DFT results

## Sr2SmCu2GaO7 [Ima2]
r2SCAN results
average volume per atom: 13.1 Å³/atom

## Y9In3N2 [P-3m1]
r2SCAN results
average volume per atom: 24.4 Å³/atom